First-principles data

When Si-O bond breaking by OH⁻ (aqueous, SiO_xN_y cluster model SiF3-OSi(NH2)3) (plus 3 explicit H2O, etchant conc. 1 M, proceeding associatively) is calculated with ωB97M-V/SMD//B3LYP-D4 (remark: this method missed its lab check), the free energy of the product complex with respect to the isolated reactants at 25 °C is -59.5 kJ/mol.
We ran PBE0-D3(BJ)/SMD//B3LYP-D4 on H3PO4-mediated Ga–O bond scission in the Ga2O3 model cluster GaF2(H2O)-OGa(OH)2(H2O) in water (3 additional explicit H₂O, etchant at 1 mol L⁻¹, path starting with binding of the new group at the metal center) (remark: this method missed its lab check; includes the metal's uptake of water; the metal may hold too few waters; forms with a further bridge, which can be much lower, were left out) and found that its free energy of the product complex with respect to the isolated reactants at 25 °C is -22.0 kJ/mol.
When the scission of the Si-N bond of Si(NH2)2F-NHSiH3 (a Si3N4 model cluster) by OH⁻ in aqueous solution (plus 2 explicit H2O, etchant conc. 1 M, proceeding associatively) is calculated with DLPNO-CCSD(T)/CBS//B3LYP-D4 plus ωB97M-V/SMD solvation (remark: this method missed its lab check), the free energy of the product complex with respect to the isolated reactants at 25 °C is -35.6 kJ/mol.
We ran PBE0-D3(BJ)/SMD//B3LYP-D4 on the aqueous cleavage of the Ti-O bond of Ti(OH)2F-OTi(OH)3 (a cluster model of TiO2) by HCl (3 further explicit waters, etchant at 1 mol/L, its parts already together, a path on which the metal first binds the new group) (remark: this method missed its lab check; includes the metal's uptake of water; the metal may hold too few waters; forms with a further bridge, which can be much lower, were left out) and found that its free energy of the product complex with respect to the isolated reactants at 25 °C is 8.5 kJ/mol.
We ran ωB97M-V/SMD//B3LYP-D4 on the aqueous cleavage of the Si-Si bond of SiH(OH)-SiH2 in the ring SiH(OH)(SiH2)3 (a cluster model of amorphous silicon) by OH⁻ (3 further explicit waters, etchant at 1 mol/L, associative path) (remark: this method missed its lab check) and found that its free energy of the product complex with respect to the isolated reactants at 25 °C is -151.1 kJ/mol.
When H3O⁺-assisted hydrolysis of Si(OH)2F–OSiH3 (a cluster mimicking SiO2) at the Si–O bond in water (plus 6 explicit H2O, etchant conc. 1 M, proceeding associatively) is calculated with PBE0-D3(BJ)/SMD//B3LYP-D4 (remark: this method missed its lab check; probably too high, as the hydronium must stay beside the bond), the free energy of the product complex with respect to the isolated reactants at 25 °C is 30.6 kJ/mol.
When the scission of the Si-N bond of Si(NH2)2(OH)-NH2 (a Si3N4 model cluster) by OH⁻ in aqueous solution (plus 3 explicit H2O, etchant conc. 1 M, proceeding associatively) is calculated with ωB97M-V/SMD//B3LYP-D4 (remark: this method missed its lab check), the free energy of the product complex with respect to the isolated reactants at 25 °C is -42.3 kJ/mol.
We ran r2SCAN-D4/SMD//B3LYP-D4 on aqueous-phase Zr–O bond scission by HF + H3O⁺ in the ZrO2 model cluster ZrF3-OZr(OH)3 (3 more waters included explicitly, 1 mol dm⁻³ etchant with its components already associated, metal first takes up the new ligand) (remark: this method missed its lab check; includes the metal's uptake of water; the metal may hold too few waters; forms with a further bridge, which can be much lower, were left out) and found that its free energy of the product complex with respect to the isolated reactants at 25 °C is -153.5 kJ/mol.